First-principles data

## La2TiP2N6 in R-3m
r2SCAN shifted to the HSE06 gap results
ordinary refractive index at 589 nm: 2.97
refractive index for 589 nm light polarised parallel to the c-axis: 2.84

## C₃H₆O₂ in P2₁/c
r²SCAN results
band gap Eg neglecting spin-orbit coupling (r2SCAN): 5.49 eV